CdTe (F-43m, #216), Shockley partial with its Burgers vector at 90° to the dislocation line, b = 1/6⟨112⟩, line direction ⟨110⟩, slip plane (111), lowest-energy core found, periodic dislocation dipole, core separation 21 Å; r²SCAN (remark: not checked against measurements; the cell has little or no gap, so it may not be converged); lower end of the bond-angle range at the Cd core: 90 degrees; max. bond angle, Cd dislocation core: 124 degrees
BAs (F-43m, #216), Frank partial at the edge of an interstitial-type faulted loop, Burgers vector b = 1/3⟨111⟩, dislocation line ∥ ⟨110⟩, stacking fault plane (111), most stable core found, periodic dipole array, core–core distance 17 Å; r²SCAN (remark: not checked against measurements; the cell has little or no gap, so it may not be converged); lower end of the bond-angle range at the B core: 52 degrees; max. bond angle, B dislocation core: 144 degrees
SiC (P63mc), basal 90° Shockley partial, 4H polytype, Burgers vector 1/3⟨1-100⟩, line along ⟨11-20⟩, glide plane (0001), core structure: glide set, with the double-period reconstruction, dipole array with cores 19 Å apart; r²SCAN (remark: not checked against measurements); lower end of the bond-angle range at the C core: 92 degrees; max. bond angle, C dislocation core: 136 degrees; (ΔV/V_bulk)_min of the atomic Voronoi cells at the C core: -7.0 %; most positive relative deviation of an atom's Voronoi cell volume from its bulk value at the C core: 7.7 %
GaSb (F-43m, #216), Frank partial at the edge of an interstitial-type faulted loop, Burgers vector b = 1/3⟨111⟩, dislocation line ∥ ⟨110⟩, stacking fault plane (111), most stable core found, periodic dipole array, core–core distance 22 Å; r²SCAN (remark: not checked against measurements; the cell has little or no gap, so it may not be converged); lower end of the bond-angle range at the Ga core: 80 degrees; max. bond angle, Ga dislocation core: 137 degrees